First-principles data

rSCAN predicts that Zr5Sb4 (P6_3/mcm) ((11-20)-plane biaxial strain: -1%) has a calculated E_gap of 0.0 eV.